Simulation summary

| Formula | Symmetry | Case | Theory | Computed bandgap energy [eV] |
|---|---|---|---|---|
| HfZrPdZn | P4mm, no. 99 | - | HSE06 | 0.00 |
| CdAlAsS | R3m, no. 160 | - | HSE06 | 2.15 |
| Zr₂PtPd | Cmmm, no. 65 | same cell size and shape as Ti₂PtPd | optB88-vdW | 0.00 |
| Cu₂TiSTe₂ | C2/m, no. 12 | - | r2SCAN+D3(BJ) | 0.15 |